DFT results

With r²SCAN+SOC, we obtain for substitutional B on the Si site (B_{Si}) (site 1 of 4) in Ge2Si2C (No. 44) (1 in every 20 substituted) (remark: doubtful: it includes the strain energy of another functional's geometry) a substitution energy of -0.48 eV.
With optB86b-vdW, we obtain for substitutional Al on the Zn site (Al_{Zn}) in Cs2ZnPo2 (No. 15) (1 in every 6 substituted) (remark: doubtful: the moment doesn't fit the electron count, so bands are partly filled on this k-mesh) a net spin moment of the cell of 0.778 μB and a largest spin moment on one atom of 0.093 μB.
Calculations on a (11-20) slab of scandium chromium arsenide ScCrAs2 (No. 166) (film thickness 7.5 Å) with r2SCAN meta-GGA yield a calculated band gap of 0.00 eV.
With DFT-LDA, we obtain for the (10-10) surface of Pb2Sn2SeTe3 (R-3m) (6.4 Å film) an ionization potential of 4.78 eV.
With PET-OMAD-S (machine-learned potential), we obtain for the magnesium platinum silicide Mg2Pt3Si (No. 166) a bulk modulus of 158 GPa.
With r²SCAN+SOC, we obtain for Hg substituting for Zn (site 2 of 3) in Sr2Zn4In3Ge (C222) (1 in 12) a substitution energy of -0.17 eV.
With DFT (PBEsol), we obtain for ordered Cd0.5Hg0.5S(10-10) (No. 166) (film thickness 5.9 Å) a surface energy of 0.28 J/m².
Calculations on Ti4TaRu5 (P4/mmm) with MACE-MPA-0 (machine-learned potential) yield a lowest optical phonon at the zone centre (negative if imaginary) of 54.81 cm⁻¹.
Calculations on the (100) surface of TaFePt2 (I4/mmm) (5.7 Å film) with r2SCAN meta-GGA yield a density of states within about 0.2 eV of the Fermi level of 0.893 states/eV per atom, a spin polarisation near the Fermi level of 2.16 % and a largest spin moment on one atom of 3.274 μB.
Experimentally, Sc2Se3 (Fddd) has a band gap of 2.13 eV. Calculations on the scandium selenide Sc2Se3 (No. 12) with r2SCAN meta-GGA yield a calculated widest gap near the Fermi level of 0.942 eV and a calculated gap between filled and empty levels of 0.942 eV.
Calculations on a neutral In interstitial (In_{i}) in indium gallium aluminum phosphide InGaAl3P5 (No. 8) (30-atom cell, μ_i = μ_i(pure element)) with PET-OMat-S (machine-learned potential) yield a defect formation energy of 3.85 eV.
Calculations on Fe9Al2In10 intermetallic (No. 5) with DFT (PBEsol) yield a mean distance from Al to its 6 nearest neighbours of 2.622 Å and a mean distance from In to its 6 nearest neighbours of 2.742 Å.
Calculations on a (001) slab of Pt2Ni intermetallic (No. 139) (film thickness 22.0 Å) with DFT (PBEsol) yield a mean distance to the nearest neighbour of 2.580 Å, a distance between the film's outermost nuclei of 19.94 Å and a shortest distance between two atoms of 2.559 Å.
With vdW-DF2, we obtain for a (010) slab of VMo2 intermetallic (No. 63) (film thickness 13.0 Å) (remark: doubtful: the k-mesh, or the interpolation on it, may be too coarse) a density of states within about 0.2 eV of the Fermi level of 0.838 states/eV per atom.
With vdW-DF3-opt1, we obtain for SrPd2Au4 intermetallic (No. 139) a density of states within about 0.4 eV of the Fermi level of 0.377 states/eV per atom.
Calculations on the (010) surface of CdHg2Se3 (Cc) (6.5 Å film) with HSE06 hybrid DFT yield an ionization potential of 5.81 eV.